Calculated properties

Crystal  System  Theory  Remark  Thermochemical threshold energy at 0 K [eV]
dissociative attachment (e + Si(OSiH3) → SiH3O⁻ + Si, gas phase)  -  B2GP-PLYP-D3(BJ)//ωB97X-D3(BJ)  not checked against measurements  2.06
the gas-phase dissociative ionization e⁻ + Sn(OMe)2 → Sn(OMe) + OCH3⁺ (rearranged) + 2 e⁻  -  CCSD(T)//ωB97X-D3(BJ)  not checked against measurements  10.76
dissociative electron attachment to gas-phase CF2Br2 yielding CFBr2⁻ + F  -  r2SCAN-D4//ωB97X-D3(BJ)  not checked against measurements  2.43
PtCl(CO)⁻ + CO⁺ ion-pair channel of gas-phase PtCl(CO)2 under electron impact  -  CCSD(T)//ωB97X-D3(BJ)  not checked against measurements  11.22
gas-phase reaction e + CF3OO → O2⁺ + CF3 + 2e  parent molecule: trifluoromethylperoxyl radical  B2GP-PLYP-D3(BJ)//ωB97X-D3(BJ)  not checked against measurements  13.62
the gas-phase dissociative ionization e⁻ + CrOBr → CrO⁺ + Br + 2 e⁻  -  CCSD(T)//ωB97X-D3(BJ)  not checked against measurements; some of this molecule's thresholds have a large triples correction; spin-contaminated  11.98
gas-phase dissociative electron attachment e⁻ + Ir(OMe)3 → Ir(OMe)2⁻ + OCH3  -  B2GP-PLYP-D3(BJ)//ωB97X-D3(BJ)  not checked against measurements  1.21
formation of the HCO⁺/OH⁻ ion pair in electron collisions with free HCOOH molecules  parent molecule: formic acid  CCSD(T)//ωB97X-D3(BJ)  not checked against measurements  10.95
the gas-phase dissociative ionization e⁻ + SO2Br → SOBr⁺ + O + 2 e⁻  -  CCSD(T)//ωB97X-D3(BJ)  not checked against measurements  13.00
the gas-phase dissociative ionization e⁻ + MoO2HCl → MoO2H + Cl⁺ + 2 e⁻  -  B2GP-PLYP-D3(BJ)//ωB97X-D3(BJ)  not checked against measurements  17.48
appearance of F⁺ from gaseous HCOF under electron impact (co-products: HCO + 2 e⁻)  -  CCSD(T)//ωB97X-D3(BJ)  not checked against measurements  22.44
Li atom loss on electron ionization of gas-phase Li(O2CH) (giving rearranged O2CH⁺ + 2e⁻)  -  B2GP-PLYP-D3(BJ)//ωB97X-D3(BJ)  not checked against measurements  12.78